Relaxed structures from a DFT study of a Ga vacancy near the interface of pseudomorphic Al0.25Ga0.75N on GaN(0001)

They can include metastable forms and reference structures, such as a clean host or a free molecule. Learned potentials proposed many of the starting structures, and made any amorphous part.

A periodic cell (Al20Ga139N160, charge +4, net moment 1 μB), relaxed in r2SCAN:
319
Lattice="12.7344 0 0 0 11.0283 0 0 0 25.7721" pbc="T T T"
N 3.179 1.824 0.673
N 6.362 1.838 0.727
N 9.543 1.836 0.673
N 12.727 1.834 0.722
N 1.581 4.596 0.708
N 4.78 4.596 0.717
N 7.957 4.591 0.712
N 11.143 4.589 0.711
N 9.549 7.349 0.712
N 12.733 7.35 0.671
N 3.181 7.353 0.724
N 6.365 7.351 0.668
N 1.588 10.105 0.715
N 4.77 10.105 0.724
N 7.957 10.106 0.716
N 11.137 10.101 0.719
Ga 3.181 3.668 1.347
Ga 1.585 0.915 1.362
Ga 4.771 0.917 1.366
Ga 7.965 0.915 1.36
Ga 11.124 0.914 1.357
Ga 6.373 3.677 1.371
Ga 9.548 3.666 1.354
Ga 12.724 3.672 1.368
Ga 1.58 6.438 1.36
Ga 4.785 6.439 1.361
Ga 7.954 6.433 1.352
Ga 11.141 6.431 1.353
Ga 3.176 9.192 1.376
Ga 6.371 9.179 1.359
Ga 9.546 9.183 1.365
Ga 12.727 9.182 1.359
N 1.59 0.919 3.301
N 4.77 0.919 3.303
N 7.957 0.919 3.302
N 11.137 0.918 3.3
N 3.18 3.673 3.291
N 6.365 3.676 3.308
N 9.549 3.674 3.298
N 12.733 3.675 3.305
N 1.587 6.432 3.299
N 4.774 6.434 3.3
N 7.954 6.433 3.297
N 11.142 6.433 3.297
N 3.18 9.19 3.31
N 6.364 9.187 3.301
N 9.547 9.188 3.306
N 12.732 9.187 3.301
Ga 3.179 1.839 3.948
Ga 6.365 1.837 3.946
Ga 9.547 1.838 3.947
Ga 12.729 1.836 3.944
Ga 1.59 4.594 3.944
Ga 4.771 4.594 3.943
Ga 7.959 4.596 3.944
Ga 11.138 4.596 3.943
Ga 3.181 7.35 3.946
Ga 6.367 7.351 3.948
Ga 9.548 7.35 3.942
Ga 12.73 7.351 3.947
Ga 1.586 10.108 3.948
Ga 4.774 10.108 3.947
Ga 7.956 10.108 3.945
Ga 11.139 10.108 3.944
N 0 1.839 5.892
N 3.183 1.84 5.893
N 6.367 1.839 5.893
N 9.551 1.839 5.893
N 1.593 4.596 5.891
N 4.774 4.596 5.891
N 7.96 4.596 5.891
N 11.143 4.596 5.891
N 0.001 7.353 5.893
N 3.183 7.353 5.892
N 6.367 7.353 5.894
N 9.551 7.353 5.89
N 1.591 10.111 5.894
N 4.775 10.111 5.893
N 7.959 10.11 5.892
N 11.143 10.11 5.892
Ga 1.593 0.92 6.534
Ga 4.777 0.92 6.533
Ga 7.961 0.92 6.532
Ga 11.144 0.919 6.533
Ga 0.002 3.677 6.533
Ga 3.185 3.678 6.534
Ga 6.369 3.678 6.532
Ga 9.553 3.677 6.532
Ga 1.593 6.434 6.533
Ga 4.777 6.434 6.533
Ga 7.962 6.434 6.532
Ga 11.144 6.434 6.532
Ga 0.001 9.191 6.534
Ga 3.185 9.191 6.534
Ga 6.369 9.192 6.533
Ga 9.553 9.191 6.533
N 1.591 0.923 8.483
N 4.774 0.923 8.482
N 7.959 0.922 8.481
N 11.142 0.922 8.481
N 0 3.68 8.484
N 3.183 3.68 8.483
N 6.367 3.68 8.483
N 9.551 3.68 8.48
N 1.591 6.437 8.482
N 4.775 6.437 8.482
N 7.96 6.437 8.48
N 11.142 6.437 8.48
N 0 9.194 8.482
N 3.183 9.194 8.484
N 6.367 9.195 8.481
N 9.55 9.194 8.483
Ga 3.18 1.842 9.121
Ga 6.364 1.84 9.12
Ga 9.548 1.842 9.119
Ga 12.731 1.841 9.122
Ga 1.59 4.6 9.123
Ga 4.772 4.6 9.122
Ga 7.959 4.6 9.119
Ga 11.139 4.601 9.121
Ga 3.18 7.356 9.122
Ga 6.366 7.357 9.118
Ga 9.549 7.355 9.122
Ga 12.731 7.356 9.12
Ga 1.587 10.114 9.123
Ga 4.773 10.114 9.122
Ga 7.955 10.114 9.122
Ga 11.141 10.114 9.123
N 0 1.84 11.074
N 3.184 1.844 11.071
N 6.369 1.839 11.07
N 9.552 1.843 11.067
N 1.596 4.603 11.076
N 4.776 4.603 11.075
N 7.965 4.603 11.069
N 11.142 4.603 11.072
N 0.001 7.358 11.069
N 3.184 7.358 11.073
N 6.371 7.36 11.066
N 9.554 7.355 11.073
N 1.59 10.116 11.075
N 4.778 10.116 11.074
N 7.959 10.116 11.073
N 11.146 10.115 11.074
Ga 1.594 0.925 11.709
Ga 4.778 0.925 11.708
Ga 7.964 0.925 11.709
Ga 11.142 0.924 11.71
Ga 0.001 3.681 11.696
Ga 3.187 3.681 11.709
Ga 6.376 3.68 11.691
Ga 9.556 3.68 11.708
Ga 1.593 6.442 11.708
Ga 4.782 6.445 11.703
Ga 7.962 6.44 11.707
Ga 11.148 6.44 11.712
Ga 0.002 9.194 11.712
Ga 3.187 9.198 11.701
Ga 6.371 9.196 11.71
Ga 9.553 9.195 11.699
N 0 3.681 13.645
N 6.38 3.68 13.638
N 9.552 9.196 13.646
N 1.621 0.944 13.671
N 4.747 0.944 13.67
N 7.991 0.944 13.669
N 11.111 0.941 13.67
N 9.557 3.648 13.667
N 3.189 3.651 13.674
N 1.563 6.463 13.671
N 4.811 6.47 13.662
N 7.932 6.459 13.666
N 11.178 6.458 13.673
N 0.002 9.161 13.674
N 3.186 9.202 13.653
N 6.369 9.167 13.671
Ga 4.795 4.614 14.245
Al 3.185 1.841 14.253
Ga 6.37 1.845 14.271
Al 9.55 1.846 14.262
Ga 12.73 1.843 14.27
Ga 1.587 4.607 14.259
Ga 7.969 4.604 14.271
Ga 11.144 4.603 14.276
Al 0.001 7.361 14.269
Ga 3.186 7.363 14.272
Al 6.375 7.366 14.26
Ga 9.554 7.359 14.277
Ga 1.591 10.117 14.277
Ga 4.779 10.119 14.279
Ga 7.963 10.117 14.276
Ga 11.142 10.113 14.276
N 3.182 1.844 16.161
N 9.546 1.847 16.162
N 6.364 1.88 16.242
N 12.726 1.876 16.24
N 1.559 4.59 16.232
N 4.843 4.607 16.202
N 7.945 4.587 16.233
N 11.182 4.583 16.244
N 0.006 7.36 16.177
N 3.185 7.402 16.244
N 6.38 7.371 16.16
N 9.558 7.391 16.239
N 1.622 10.104 16.249
N 7.994 10.1 16.239
N 11.112 10.091 16.239
N 4.747 10.108 16.254
Ga 3.22 3.706 16.718
Ga 1.585 0.933 16.81
Ga 4.77 0.937 16.821
Ga 7.966 0.927 16.825
Ga 11.122 0.919 16.817
Al 0 3.675 16.813
Al 6.388 3.689 16.805
Ga 9.559 3.675 16.829
Ga 1.591 6.448 16.814
Ga 7.961 6.444 16.826
Ga 11.149 6.441 16.832
Ga 4.796 6.461 16.805
Al 3.184 9.206 16.828
Ga 6.376 9.196 16.828
Al 9.55 9.191 16.826
Ga 12.732 9.194 16.833
N 0.018 3.661 18.738
N 3.258 3.703 18.66
N 6.395 3.685 18.708
N 3.181 9.21 18.736
N 9.542 9.183 18.727
N 7.976 0.942 18.796
N 11.078 0.921 18.781
N 1.612 0.968 18.815
N 4.708 0.98 18.846
N 9.57 3.641 18.8
N 1.575 6.44 18.832
N 4.819 6.487 18.776
N 7.93 6.457 18.796
N 11.187 6.453 18.805
N 0.008 9.158 18.809
N 6.362 9.173 18.801
Al 3.156 1.951 19.227
Ga 1.657 4.562 19.231
Ga 4.819 4.626 19.314
Al 9.535 1.839 19.382
Ga 12.672 1.814 19.382
Ga 6.37 1.864 19.367
Ga 7.976 4.601 19.383
Ga 11.163 4.596 19.387
Al 0.003 7.353 19.381
Ga 3.202 7.376 19.366
Al 6.38 7.368 19.38
Ga 9.554 7.354 19.392
Ga 1.597 10.125 19.386
Ga 4.771 10.128 19.369
Ga 7.966 10.111 19.388
Ga 11.121 10.094 19.382
N 2.402 2.505 21.041
N 1.736 3.571 21.095
N 9.514 1.839 21.28
N 6.362 1.891 21.349
N 5.025 4.712 21.256
N 0.002 7.355 21.287
N 6.377 7.354 21.282
N 11.072 10.048 21.349
N 12.562 1.758 21.357
N 7.956 4.572 21.353
N 11.239 4.56 21.357
N 3.208 7.441 21.351
N 9.56 7.361 21.36
N 1.632 10.134 21.363
N 4.752 10.111 21.351
N 7.99 10.086 21.361
Ga 1.425 0.92 22.014
Ga 7.994 0.907 21.976
Ga 11.022 0.85 21.988
Al 12.637 3.494 22.006
Al 6.426 3.67 21.991
Ga 9.568 3.661 21.967
Ga 7.965 6.423 21.968
Ga 11.147 6.414 21.982
Ga 4.792 6.482 21.992
Ga 6.405 9.151 21.976
Al 9.535 9.151 21.972
Ga 12.696 9.23 21.971
Al 3.197 9.261 21.983
Ga 5.07 0.774 22.096
Ga 1.601 6.814 22.085
N 1.611 0.934 23.924
N 4.738 0.932 23.932
N 7.978 0.937 23.925
N 11.084 0.92 23.938
N 9.556 3.628 23.918
N 0.001 3.657 23.854
N 6.373 3.673 23.864
N 7.921 6.448 23.92
N 11.176 6.444 23.926
N 1.556 6.455 23.924
N 4.811 6.462 23.926
N 6.361 9.15 23.923
N 12.728 9.145 23.917
N 3.176 9.187 23.864
N 9.54 9.179 23.862
N 3.189 3.637 24.153
Ga 1.552 4.591 24.541
Ga 4.821 4.616 24.546
Ga 7.971 4.597 24.545
Ga 11.135 4.59 24.546
Ga 9.543 7.351 24.544
Ga 7.964 10.102 24.549
Al 3.168 1.788 24.566
Al 9.54 1.834 24.559
Ga 12.704 1.822 24.569
Ga 6.387 1.863 24.579
Ga 3.21 7.361 24.576
Al 6.381 7.352 24.555
Al 12.699 7.358 24.569
Ga 1.583 10.09 24.554
Ga 4.769 10.069 24.575
Ga 11.118 10.093 24.555

A periodic cell (Al20Ga139N160, charge +4, net moment 1 μB), relaxed in r2SCAN:
319
Lattice="12.7344 0 0 0 11.0283 0 0 0 25.7721" pbc="T T T"
N 3.185 1.826 0.617
N 1.619 4.561 0.61
N 0.001 1.819 0.719
N 6.374 1.825 0.725
N 9.556 1.824 0.667
N 4.785 4.58 0.695
N 7.965 4.58 0.709
N 11.152 4.58 0.715
N 0.01 7.327 0.66
N 3.188 7.337 0.714
N 6.372 7.338 0.661
N 9.557 7.339 0.709
N 1.596 10.084 0.716
N 4.775 10.088 0.72
N 7.966 10.095 0.711
N 11.148 10.089 0.711
Ga 3.185 3.642 1.332
Ga 1.593 6.41 1.343
Ga 1.597 0.9 1.359
Ga 4.779 0.904 1.359
Ga 7.977 0.902 1.369
Ga 11.132 0.9 1.369
Ga 6.397 3.645 1.391
Ga 9.559 3.648 1.37
Ga 0.009 3.657 1.353
Ga 4.789 6.447 1.38
Ga 7.963 6.426 1.365
Ga 11.148 6.424 1.367
Ga 0 9.164 1.369
Ga 3.186 9.179 1.386
Ga 6.378 9.175 1.369
Ga 9.554 9.175 1.373
N 1.602 0.909 3.289
N 4.774 0.911 3.291
N 7.965 0.91 3.302
N 11.145 0.909 3.301
N 0.014 3.669 3.282
N 3.189 3.663 3.263
N 6.371 3.668 3.308
N 9.556 3.664 3.301
N 1.596 6.412 3.276
N 4.782 6.422 3.299
N 7.961 6.424 3.298
N 11.149 6.424 3.297
N 0.005 9.174 3.3
N 3.186 9.176 3.31
N 6.371 9.178 3.301
N 9.555 9.18 3.305
Ga 0.006 1.828 3.946
Ga 1.601 4.582 3.948
Ga 11.151 4.585 3.949
Ga 3.188 1.829 3.952
Ga 6.371 1.823 3.955
Ga 9.555 1.828 3.961
Ga 4.776 4.583 3.952
Ga 7.968 4.589 3.959
Ga 0.007 7.337 3.953
Ga 3.183 7.338 3.953
Ga 6.375 7.344 3.962
Ga 9.556 7.343 3.955
Ga 1.594 10.099 3.955
Ga 4.78 10.099 3.955
Ga 7.964 10.099 3.957
Ga 11.147 10.098 3.956
N 0.005 1.835 5.887
N 3.186 1.837 5.889
N 6.369 1.833 5.893
N 9.555 1.833 5.899
N 1.598 4.589 5.886
N 4.775 4.589 5.889
N 7.963 4.591 5.896
N 11.149 4.589 5.889
N 0.007 7.345 5.892
N 3.185 7.345 5.891
N 6.369 7.347 5.898
N 9.555 7.346 5.895
N 1.594 10.107 5.894
N 4.778 10.106 5.894
N 7.962 10.104 5.896
N 11.147 10.104 5.896
Ga 1.594 0.917 6.538
Ga 4.777 0.916 6.54
Ga 7.962 0.914 6.54
Ga 11.148 0.915 6.539
Ga 0.005 3.672 6.539
Ga 3.186 3.672 6.542
Ga 6.369 3.672 6.539
Ga 9.556 3.673 6.54
Ga 1.595 6.426 6.541
Ga 4.777 6.428 6.54
Ga 7.963 6.429 6.541
Ga 11.147 6.428 6.538
Ga 0.003 9.185 6.539
Ga 3.186 9.186 6.539
Ga 6.37 9.188 6.54
Ga 9.554 9.186 6.541
N 1.593 0.922 8.487
N 4.775 0.922 8.487
N 7.96 0.921 8.487
N 11.146 0.921 8.487
N 0.003 3.678 8.49
N 3.184 3.678 8.489
N 6.367 3.678 8.489
N 9.554 3.679 8.488
N 1.594 6.433 8.489
N 4.775 6.434 8.489
N 7.96 6.435 8.488
N 11.146 6.434 8.487
N 0.002 9.191 8.487
N 3.184 9.191 8.489
N 6.368 9.193 8.487
N 9.552 9.192 8.49
Ga 0.002 1.84 9.125
Ga 3.185 1.841 9.123
Ga 6.368 1.839 9.122
Ga 9.552 1.84 9.12
Ga 1.594 4.597 9.128
Ga 4.775 4.597 9.126
Ga 7.962 4.598 9.121
Ga 11.144 4.597 9.124
Ga 0.002 7.354 9.123
Ga 3.184 7.353 9.125
Ga 6.369 7.355 9.12
Ga 9.553 7.353 9.121
Ga 1.592 10.112 9.121
Ga 4.777 10.112 9.122
Ga 7.959 10.112 9.123
Ga 11.145 10.112 9.122
N 0 1.845 11.086
N 3.183 1.848 11.081
N 6.367 1.843 11.079
N 9.55 1.845 11.075
N 1.594 4.604 11.09
N 4.772 4.603 11.086
N 7.961 4.604 11.079
N 11.143 4.602 11.084
N 0.002 7.36 11.08
N 3.182 7.359 11.087
N 6.367 7.362 11.074
N 9.551 7.357 11.078
N 1.59 10.12 11.08
N 4.777 10.12 11.079
N 7.956 10.119 11.08
N 11.145 10.118 11.08
Ga 1.593 0.928 11.707
Ga 4.775 0.928 11.707
Ga 7.959 0.928 11.707
Ga 11.138 0.927 11.706
Ga 0 3.683 11.703
Ga 3.183 3.683 11.713
Ga 6.369 3.682 11.695
Ga 9.549 3.681 11.704
Ga 1.59 6.442 11.711
Ga 4.779 6.445 11.704
Ga 7.957 6.442 11.704
Ga 11.142 6.443 11.704
Ga 0 9.2 11.706
Ga 3.184 9.203 11.697
Ga 6.366 9.199 11.707
Ga 9.549 9.199 11.694
N 1.621 0.95 13.68
N 11.108 0.95 13.678
N 4.742 0.952 13.677
N 7.985 0.951 13.677
N 0 3.688 13.674
N 3.18 3.656 13.698
N 6.367 3.686 13.653
N 9.547 3.652 13.674
N 1.56 6.463 13.696
N 4.808 6.468 13.675
N 7.926 6.464 13.673
N 11.169 6.465 13.675
N -0.001 9.172 13.678
N 3.183 9.212 13.657
N 6.363 9.173 13.677
N 9.547 9.204 13.651
Al 3.183 1.843 14.26
Ga 6.364 1.849 14.277
Ga 12.731 1.84 14.27
Al 9.545 1.851 14.261
Ga 1.589 4.609 14.275
Ga 4.785 4.615 14.259
Ga 7.958 4.611 14.267
Ga 11.13 4.612 14.264
Ga 3.192 7.376 14.258
Al 6.371 7.372 14.258
Ga 9.545 7.367 14.268
Al 12.723 7.373 14.253
Ga 1.589 10.125 14.277
Ga 4.777 10.13 14.278
Ga 7.956 10.124 14.272
Ga 11.136 10.121 14.269
N 3.18 1.847 16.176
N 9.542 1.854 16.169
N 4.818 4.605 16.24
N 7.927 4.597 16.24
N 11.159 4.596 16.242
N 3.192 7.424 16.238
N 6.37 7.379 16.165
N 9.546 7.404 16.241
N 12.719 7.381 16.165
N 7.986 10.11 16.244
N 11.103 10.105 16.244
N 6.355 1.888 16.256
N 12.73 1.875 16.253
N 1.559 4.598 16.32
N 1.619 10.118 16.259
N 4.744 10.125 16.259
Ga 1.597 0.942 16.842
Ga 7.956 0.936 16.827
Ga 11.118 0.929 16.82
Ga 3.23 3.669 16.765
Al 6.377 3.691 16.817
Ga 9.537 3.683 16.82
Al 12.69 3.669 16.783
Ga 1.585 6.513 16.759
Ga 4.79 6.469 16.808
Ga 7.951 6.455 16.821
Ga 11.133 6.455 16.818
Al 3.187 9.226 16.825
Ga 6.367 9.209 16.828
Al 9.54 9.204 16.821
Ga 12.723 9.215 16.822
Ga 4.765 0.946 16.855
N 6.368 3.693 18.722
N 12.712 3.677 18.734
N 3.183 9.224 18.735
N 9.54 9.202 18.727
N 11.097 0.949 18.798
N 7.976 0.957 18.803
N 3.2 3.679 18.809
N 9.546 3.652 18.799
N 1.563 6.502 18.798
N 4.809 6.49 18.782
N 7.92 6.472 18.797
N 11.174 6.466 18.798
N 6.355 9.187 18.804
N 12.733 9.173 18.803
N 1.634 0.979 18.851
N 4.7 0.996 18.866
Ga 1.589 4.629 18.905
Ga 4.801 4.638 19.344
Al 9.536 1.85 19.382
Ga 12.712 1.833 19.373
Al 3.158 1.919 19.439
Ga 6.364 1.868 19.393
Ga 7.951 4.615 19.373
Ga 11.123 4.617 19.367
Ga 3.206 7.397 19.355
Al 6.373 7.387 19.38
Ga 9.541 7.374 19.383
Al 12.716 7.375 19.366
Ga 1.594 10.124 19.377
Ga 4.769 10.146 19.392
Ga 7.96 10.126 19.387
Ga 11.12 10.113 19.37
N 9.538 1.843 21.286
N 7.932 4.594 21.35
N 11.174 4.581 21.342
N 5.027 4.724 21.274
N 12.725 7.344 21.274
N 3.212 7.434 21.34
N 6.375 7.391 21.284
N 11.091 10.07 21.344
N 12.702 1.826 21.35
N 6.359 1.89 21.37
N 9.556 7.383 21.355
N 1.625 10.087 21.357
N 7.994 10.101 21.356
N 4.738 10.152 21.366
N 3.128 2.024 21.487
Ga 1.491 0.848 22.021
Ga 4.819 0.942 22.032
Ga 7.96 0.916 21.971
Ga 11.063 0.864 21.969
Al 6.418 3.661 21.973
Ga 9.504 3.662 21.96
Ga 11.128 6.435 21.978
Ga 4.805 6.498 21.967
Ga 7.954 6.452 21.96
Ga 1.603 6.807 22.05
Ga 6.376 9.217 21.964
Al 9.533 9.176 21.965
Ga 12.695 9.212 21.966
Al 3.214 9.253 21.974
Al 12.41 3.465 22.074
N 2.761 3.198 22.17
N 2.908 3.268 23.434
N 1.583 0.859 23.933
N 7.995 0.934 23.922
N 11.1 0.916 23.916
N 6.38 3.649 23.857
N 9.56 3.617 23.91
N 12.704 3.639 23.858
N 1.573 6.427 23.89
N 7.927 6.44 23.917
N 11.175 6.431 23.919
N 4.823 6.47 23.912
N 6.38 9.15 23.914
N 12.726 9.109 23.909
N 3.187 9.165 23.858
N 9.549 9.177 23.854
N 4.775 0.891 23.95
Al 3.183 1.645 24.536
Ga 1.535 4.577 24.461
Ga 9.549 7.355 24.547
Ga 7.976 10.105 24.547
Ga 6.388 1.813 24.577
Al 9.548 1.818 24.558
Ga 12.711 1.779 24.583
Ga 8.009 4.594 24.553
Ga 11.113 4.597 24.572
Ga 5.07 4.743 24.627
Al 12.7 7.333 24.564
Ga 3.212 7.356 24.576
Al 6.413 7.384 24.553
Ga 1.58 10.03 24.567
Ga 4.795 10.059 24.566
Ga 11.126 10.08 24.552

A periodic cell (Al20Ga139N160, charge +4, net moment 1 μB), relaxed in r2SCAN:
319
Lattice="12.7344 0 0 0 11.0283 0 0 0 25.7721" pbc="T T T"
N 3.163 1.887 0.559
N 6.35 1.856 0.708
N 9.533 1.853 0.665
N 12.713 1.854 0.718
N 1.575 4.612 0.674
N 4.761 4.616 0.693
N 7.938 4.611 0.707
N 11.122 4.612 0.72
N 3.17 7.378 0.724
N 6.35 7.374 0.659
N 9.533 7.37 0.71
N 12.715 7.372 0.676
N 1.579 10.127 0.716
N 4.755 10.136 0.706
N 7.946 10.126 0.706
N 11.125 10.123 0.711
Ga 1.582 0.946 1.341
Ga 4.745 0.952 1.339
Ga 3.156 3.687 1.332
Ga 7.955 0.931 1.364
Ga 11.112 0.93 1.368
Ga 6.371 3.68 1.387
Ga 9.535 3.68 1.369
Ga 12.708 3.692 1.373
Ga 1.567 6.463 1.363
Ga 4.766 6.484 1.38
Ga 7.941 6.457 1.362
Ga 11.126 6.456 1.369
Ga 3.168 9.216 1.384
Ga 6.357 9.21 1.363
Ga 9.536 9.204 1.372
Ga 12.712 9.203 1.371
N 1.589 0.94 3.276
N 4.753 0.941 3.274
N 7.946 0.934 3.297
N 11.128 0.934 3.3
N 3.173 3.689 3.264
N 6.353 3.691 3.304
N 9.537 3.687 3.302
N 12.725 3.692 3.298
N 1.579 6.446 3.294
N 4.766 6.447 3.301
N 7.943 6.448 3.297
N 11.132 6.449 3.302
N 3.173 9.206 3.308
N 6.353 9.205 3.295
N 9.538 9.205 3.305
N 12.724 9.204 3.303
Ga 6.352 1.847 3.95
Ga 12.725 1.851 3.946
Ga 1.583 4.608 3.948
Ga 4.764 10.129 3.949
Ga 3.171 1.856 3.95
Ga 9.538 1.851 3.959
Ga 4.76 4.607 3.951
Ga 7.95 4.612 3.957
Ga 11.13 4.61 3.953
Ga 3.169 7.367 3.957
Ga 6.359 7.369 3.959
Ga 9.539 7.366 3.954
Ga 12.722 7.366 3.957
Ga 1.58 10.129 3.951
Ga 7.948 10.123 3.954
Ga 11.131 10.123 3.956
N 6.357 1.847 5.889
N 9.543 1.847 5.897
N 12.73 1.847 5.888
N 3.176 1.851 5.888
N 1.588 4.603 5.888
N 4.765 4.603 5.889
N 7.95 4.604 5.895
N 11.137 4.603 5.894
N 3.176 7.363 5.895
N 6.359 7.363 5.896
N 9.543 7.361 5.894
N 12.73 7.362 5.896
N 1.586 10.123 5.891
N 4.768 10.124 5.89
N 7.951 10.119 5.894
N 11.136 10.119 5.896
Ga 1.586 0.93 6.54
Ga 4.767 0.93 6.54
Ga 7.95 0.928 6.538
Ga 11.138 0.928 6.538
Ga 3.176 3.685 6.542
Ga 6.359 3.684 6.539
Ga 9.545 3.686 6.538
Ga 12.73 3.684 6.538
Ga 1.585 6.441 6.539
Ga 4.768 6.441 6.539
Ga 7.953 6.443 6.539
Ga 11.136 6.442 6.537
Ga 3.177 9.203 6.539
Ga 6.359 9.202 6.539
Ga 9.544 9.199 6.539
Ga 12.73 9.201 6.539
N 1.591 0.925 8.489
N 4.77 0.925 8.489
N 7.954 0.925 8.487
N 11.143 0.925 8.487
N 0 3.68 8.491
N 3.181 3.679 8.49
N 6.362 3.68 8.491
N 9.549 3.682 8.485
N 1.59 6.435 8.488
N 4.772 6.435 8.487
N 7.957 6.438 8.486
N 11.141 6.438 8.485
N 0.001 9.196 8.488
N 3.181 9.197 8.491
N 6.362 9.197 8.487
N 9.549 9.195 8.488
Ga 0 1.841 9.126
Ga 3.181 1.843 9.128
Ga 6.363 1.84 9.125
Ga 9.55 1.843 9.116
Ga 1.593 4.599 9.127
Ga 4.771 4.599 9.127
Ga 7.959 4.6 9.119
Ga 11.141 4.601 9.12
Ga 3.181 7.355 9.119
Ga 6.365 7.356 9.117
Ga 9.55 7.355 9.12
Ga 12.733 7.356 9.118
Ga 1.589 10.117 9.127
Ga 4.774 10.117 9.126
Ga 7.957 10.114 9.119
Ga 11.142 10.114 9.12
N 0.007 1.834 11.089
N 3.185 1.838 11.089
N 6.366 1.833 11.087
N 9.555 1.839 11.071
N 1.601 4.594 11.089
N 4.772 4.595 11.089
N 7.966 4.596 11.076
N 11.144 4.597 11.077
N 9.556 7.349 11.077
N 0.003 7.351 11.073
N 3.185 7.35 11.078
N 6.37 7.352 11.071
N 1.591 10.115 11.09
N 4.779 10.115 11.088
N 7.961 10.11 11.075
N 11.148 10.11 11.078
Ga 1.599 0.922 11.723
Ga 4.773 0.921 11.72
Ga 7.967 0.917 11.699
Ga 11.143 0.917 11.703
Ga 0 3.677 11.694
Ga 3.186 3.67 11.722
Ga 6.374 3.677 11.69
Ga 9.556 3.674 11.703
Ga 1.592 6.436 11.704
Ga 4.779 6.437 11.702
Ga 7.962 6.434 11.701
Ga 11.148 6.433 11.707
Ga 0 9.185 11.705
Ga 3.185 9.187 11.693
Ga 6.373 9.188 11.7
Ga 9.555 9.188 11.692
N 6.38 3.675 13.647
N 9.559 9.185 13.649
N 1.635 0.935 13.716
N 4.744 0.934 13.711
N 8.002 0.93 13.668
N 11.119 0.929 13.674
N 3.191 3.628 13.714
N 9.562 3.636 13.673
N 0.004 3.673 13.653
N 1.566 6.447 13.675
N 7.938 6.447 13.669
N 11.182 6.445 13.678
N 4.812 6.452 13.674
N 0.003 9.144 13.677
N 6.378 9.15 13.669
N 3.188 9.179 13.653
Al 3.191 1.832 14.307
Ga 6.39 1.838 14.252
Al 9.56 1.834 14.255
Ga 12.727 1.84 14.264
Ga 1.587 4.598 14.263
Ga 4.797 4.6 14.255
Ga 7.976 4.595 14.264
Ga 11.148 4.592 14.276
Al 0.006 7.343 14.267
Ga 3.187 7.341 14.273
Al 6.381 7.348 14.254
Ga 9.56 7.347 14.27
Ga 1.594 10.088 14.262
Ga 4.785 10.087 14.257
Ga 7.97 10.103 14.265
Ga 11.148 10.101 14.27
N 9.564 1.833 16.162
N 6.4 1.87 16.227
N 12.724 1.876 16.247
N 1.559 4.579 16.244
N 4.838 4.587 16.233
N 7.949 4.572 16.235
N 0.013 7.333 16.181
N 6.387 7.344 16.16
N 9.565 7.379 16.241
N 1.624 10.059 16.242
N 4.758 10.056 16.235
N 8.003 10.084 16.238
N 11.123 10.081 16.245
N 3.195 1.829 16.32
N 11.19 4.568 16.254
N 3.185 7.37 16.253
Ga 1.525 0.866 16.768
Ga 4.865 0.864 16.758
Ga 7.994 0.909 16.817
Ga 11.13 0.907 16.823
Al 0.009 3.675 16.84
Al 6.397 3.673 16.806
Ga 9.566 3.663 16.822
Ga 3.202 3.754 16.761
Ga 1.59 6.427 16.849
Ga 4.802 6.449 16.816
Ga 7.972 6.427 16.822
Ga 11.152 6.426 16.831
Al 3.191 9.169 16.823
Ga 6.396 9.164 16.819
Al 9.561 9.177 16.822
Ga 12.728 9.157 16.831
Al 3.203 1.82 18.731
N 6.394 3.664 18.71
N 3.19 9.174 18.735
N 9.56 9.178 18.727
N 1.612 0.913 18.797
N 4.785 0.908 18.783
N 8.007 0.929 18.791
N 11.119 0.921 18.799
N 3.221 3.648 18.791
N 9.573 3.629 18.796
N 0.039 3.668 18.769
N 7.94 6.443 18.796
N 11.188 6.441 18.805
N 4.821 6.454 18.788
N 0.013 9.123 18.81
N 6.381 9.144 18.795
N 1.58 6.395 18.858
Ga 4.819 4.592 19.34
Ga 6.397 1.843 19.351
Al 9.562 1.832 19.374
Ga 12.726 1.83 19.372
Ga 1.64 4.533 19.421
Ga 7.98 4.589 19.375
Ga 11.158 4.591 19.383
Al 0.012 7.32 19.401
Ga 3.198 7.339 19.391
Al 6.387 7.344 19.376
Ga 9.562 7.349 19.387
Ga 1.601 10.079 19.368
Ga 4.784 10.079 19.359
Ga 7.98 10.098 19.375
Ga 11.143 10.085 19.381
N 9.553 1.845 21.276
N 6.381 1.884 21.333
N 7.952 4.576 21.35
N 5.032 4.711 21.267
N 0.024 7.3 21.303
N 6.382 7.359 21.28
N 1.623 10.08 21.346
N 4.737 10.087 21.339
N 12.704 1.869 21.35
N 11.193 4.577 21.353
N 3.183 7.394 21.371
N 9.559 7.384 21.357
N 7.998 10.094 21.35
N 11.114 10.072 21.354
N 1.685 4.449 21.563
Ga 5.067 0.764 22.043
Ga 8.015 0.911 21.962
Ga 11.074 0.889 21.969
Al 12.645 3.631 22.017
Al 6.426 3.667 21.966
Ga 9.56 3.671 21.961
Ga 7.968 6.435 21.96
Ga 11.139 6.43 21.979
Ga 1.613 6.477 22.035
Ga 4.788 6.49 21.964
Ga 12.698 9.127 21.971
Al 3.181 9.195 21.979
Ga 6.409 9.16 21.96
Al 9.549 9.176 21.964
Ga 1.286 0.751 22.062
N 2.553 3.534 22.186
N 2.733 3.573 23.448
N 6.355 3.68 23.847
N 1.573 0.92 23.909
N 11.08 0.945 23.915
N 4.72 0.97 23.879
N 7.97 0.959 23.91
N 9.529 3.64 23.912
N 12.654 3.677 23.878
N 4.8 6.503 23.913
N 7.906 6.468 23.916
N 11.158 6.464 23.928
N 3.17 9.205 23.86
N 6.352 9.188 23.908
N 9.532 9.204 23.854
N 12.711 9.164 23.916
N 1.532 6.513 23.953
Al 3.135 1.79 24.457
Ga 7.99 4.623 24.549
Ga 1.426 4.691 24.545
Ga 9.536 7.379 24.547
Ga 7.961 10.127 24.546
Al 9.53 1.849 24.556
Ga 6.375 1.864 24.569
Ga 12.667 1.857 24.58
Ga 11.085 4.62 24.566
Ga 5.046 4.78 24.624
Ga 3.167 7.386 24.577
Al 6.388 7.412 24.552
Al 12.687 7.386 24.571
Ga 1.57 10.071 24.572
Ga 4.751 10.094 24.561
Ga 11.111 10.115 24.55
